Simulation summary

HfMoSn2Se8 (space group C2/m, monoclinic), -0.75% biaxial strain in the (010) plane by rev-vdW-DF2 → average volume per atom 24.5 Å3/atom
VRh8 (space group I4/mmm, tetragonal), at 3 GPa by TASK → electronic density of states near the Fermi level (within about 0.2 eV) 0.967 states/eV per atom
GaBN2 (space group R3m, rhombohedral) by DFT (LDA) → orientationally averaged electronic relative permittivity εr,∞ 5.394, zero-frequency electronic refractive index (directional average) 2.322, birefringence (ne − no) 0.058
HfFe2 (space group Fd-3m, cubic), on the lattice of HfMo2 by WC → electronic density of states near the Fermi level (within about 0.2 eV) 0.590 states/eV per atom, spin polarization around the Fermi energy -15.29 %, maximum atom-resolved spin moment 2.360 μB